Hf7O13(TeO3) (space group P1)
functional: r2SCAN meta-GGA
formation energy from the elements: -3.43 eV atom⁻¹

Sr53Sn27 (space group F-43m)
functional: r2SCAN meta-GGA
formation energy from the elements: -0.71 eV atom⁻¹

WPt7 (space group Fm-3m)
functional: r2SCAN meta-GGA
formation energy from the elements: -0.06 eV atom⁻¹

W3CsTe3 (space group P6_3/m, hexagonal)
functional: r2SCAN+rVV10
formation energy from the elements: -0.41 eV atom⁻¹

N4O4 (space group P4_2/mnm, tetragonal)
functional: r2SCAN+rVV10
formation energy from the elements: -0.17 eV atom⁻¹

zinc metal (space group R-3m, rhombohedral)
functional: r2SCAN+rVV10
formation energy from the elements: 0.01 eV atom⁻¹

magnesium gallium oxide (space group Pnma, orthorhombic)
functional: r2SCAN meta-GGA
formation energy from the elements: -2.26 eV atom⁻¹

Th2CaN3F (space group Cmcm, orthorhombic)
functional: r2SCAN+rVV10
formation energy from the elements: -2.14 eV atom⁻¹

PtBe (space group P4/mmm)
functional: r2SCAN meta-GGA
formation energy from the elements: -0.77 eV atom⁻¹

Ti8Zn7LiN16 (space group P1, triclinic)
functional: r2SCAN meta-GGA
formation energy from the elements: -1.04 eV atom⁻¹

Sn2Ge9Si2 (space group P2221)
functional: HSEsol
formation energy from the elements: 0.05 eV atom⁻¹

Hf4Nb6InSn4C8 (space group P2/m)
functional: r2SCAN meta-GGA
formation energy from the elements: -0.64 eV atom⁻¹